Simulation summary

[r2SCAN meta-GGA] GaAs (F-43m) with Sn on 6.25% of the Ga sites (1.4×10²¹ cm⁻³), periodic array of neutral dopants, at the undoped r2SCAN lattice, no spin-orbit coupling (remark: not checked against measurements): free-electron density normalized to the dopant density (n/N_dop) = 1
[r2SCAN meta-GGA] Si-doped ZnO (P63mc, 1.39% of Zn sites substituted, 5.9×10²⁰ cm⁻³), neutral dopants on a regular lattice, r2SCAN cell of the dopant-free crystal, SOC off (remark: not checked against measurements): free-electron density normalized to the dopant density (n/N_dop) = 2
[HSE06 on r2SCAN geometries] In2O3 (Ia-3) with H on 4.17% of the O sites (1.9×10²¹ cm⁻³), periodic array of neutral dopants, at the undoped r2SCAN lattice, no spin-orbit coupling (remark: not checked against measurements): free-electron density normalized to the dopant density (n/N_dop) = 1, computed band gap Eg of the undoped host = 2.587 eV
[TASK on r2SCAN geometries] Bi-doped SiGe (F-43m, 2.2×10²⁰ cm⁻³, 0.926% of Ge sites substituted), ordered alloy, periodic dopants in charge state q = 0, undoped lattice parameters from r2SCAN, w/o SOC (remark: not checked against measurements): free-electron density normalized to the dopant density (n/N_dop) = 1